DFT results

FeNi2 in Cm
functional: DFT (r2SCAN)
average QTAIM atomic volume of Fe: 10.6 Å^3
average QTAIM atomic volume of Ni: 11.2 Å^3

NaCaBiCl6 in P-31c
functional: r2SCAN+rVV10 shifted to the HSE06 gap
n(0): 1.85
ε_inf: 3.44
refractive index n (λ = 589 nm): 1.90
Δn (long-wavelength limit): 0.040
birefringence (λ = 589 nm): 0.043
Abbe value: 24

ScRhCl6 in C2
functional: r2SCAN+rVV10
V_zz at the Sc nucleus: 0.65 ×10²¹ V/m²
asymmetry parameter of the electric field gradient at Sc: 0.30
magnitude of e²qQ/h at the Sc site: 3.46 MHz
highest NQR transition frequency for Sc: 0.735 MHz
V_zz at the Rh nucleus: -0.54 ×10²¹ V/m²
asymmetry parameter of the electric field gradient at Rh: 0.39

Ca3Pd4Sb2 in C2/m
functional: DFT (r2SCAN)
colour parameter L*: 75
CIE 1976 a* coordinate: 4
CIELAB b*: 11
C* value in CIELAB color space: 11

CeNBr in P4/nmm
functional: r2SCAN+rVV10 shifted to the HSE06 gap
theoretical offset of the absorption onset above the band gap: 0.01 eV
absorption threshold for vertical transitions at α = 10 μm⁻¹: 2.56 eV
direct absorption coefficient at 589 nm: 0.00 per μm
theoretical maximum power conversion efficiency of a 0.5 μm thick solar cell from direct absorption: 12.0 %

La4AsTe3 in Cmmm
functional: r2SCAN+rVV10
average La Bader charge: 1.54 e
average As Bader charge: -1.88 e
average Te Bader charge: -1.42 e

TaPd14Cu in P4/mmm
functional: DFT (r2SCAN)
ε_2^inter(3 eV): 14
ε_2^inter(5 eV): 5.9

C15H8Br2O3 in P-1
functional: r2SCAN+rVV10 shifted to the HSE06 gap
n(0): 1.93
ε_inf: 3.71
refractive index n (λ = 589 nm): 2.06
Δn (long-wavelength limit): 0.691
birefringence (λ = 589 nm): 0.909
absorption threshold for vertical transitions at α = 1 μm⁻¹: 3.08 eV

K3Ac3HfS8 in R-3m
functional: r2SCAN+rVV10
number of 3p electrons per sulfur atom in filled states: 4.8
sulfur 3p band centre (filled states only, valence band top at zero): -1.17 eV

Ca2Au3AlGe4 in P-4m2
functional: DFT (r2SCAN)
plasma frequency ω_p: 4.39 eV
rms band velocity at the Fermi level: 7.89 ×10⁵ m/s
interconnect figure of merit ρλ: 22.0 ×10⁻¹⁶ Ω m²
plasma frequency along the direction where it is lowest: 2.38 eV
plasma frequency along the direction where it is highest: 5.10 eV
electrical resistivity times electron mean free path (ρ·λ) for transport along the best axis: 16.9 ×10⁻¹⁶ Ω m²

Ce2SnBr8 in C2/m
functional: r2SCAN+rVV10
average QTAIM atomic volume of Ce: 20.6 Å^3
average QTAIM atomic volume of Sn: 23.4 Å^3
average QTAIM atomic volume of Br: 35.6 Å^3

La3N2 in R-3m
functional: r2SCAN+rVV10
R(450 nm): 21 %
R(550 nm): 24 %
R(633 nm): 36 %
R(650 nm): 38 %

ZrCr2 in I4_1/amd
functional: DFT (r2SCAN)
ΔE_f: 0.12 eV atom⁻¹

La4RuAu in C2/c
functional: DFT (r2SCAN)
hydrostatic bulk modulus: 39.1 GPa

Ag4InGa2 in Cmmm
functional: DFT (r2SCAN)
R(450 nm): 72 %
R(550 nm): 73 %
R(633 nm): 72 %
R(650 nm): 72 %

MgPd5Ag4 in P4/mmm
functional: DFT (r2SCAN)
elastic constant C11: 140 GPa
elastic constant C12: 122 GPa
elastic constant C13: 127 GPa
elastic constant C33: 141 GPa
elastic constant C44: 84.2 GPa
elastic constant C66: 80.6 GPa